Relaxed structures from a DFT study of an ordered alloy with Fe on 1 of 8 Ga sites in GaN (P63mc); wurtzite structure, neutral Ga7FeN8 cell of symmetry P3m1, in tension along [0001]

They can include metastable forms, forms that only their symmetry keeps from distorting, and reference structures, such as a clean host or a free molecule. Many lattices were held, and may come from another functional.

The crystal with its guest (Ga7FeN8, net moment 5 μB), relaxed in r2SCAN with the lattice free:
{"group": "P3m1", "cell": {"a": 6.387, "c": 5.196}, "sites": [["Fe", "1c", "2/3", "1/3", 0.0001], ["Ga", "1a", 0, 0, 0.4999], ["Ga", "3d", 0.0007, 0.5004, 0.4998], ["Ga", "3d", 0.1665, 0.333, 0.9997], ["N", "1a", 0, 0, 0.1233], ["N", "1c", "2/3", "1/3", 0.6211], ["N", "3d", 0.0025, 0.5012, 0.1237], ["N", "3d", 0.1665, 0.3331, 0.6233]]}
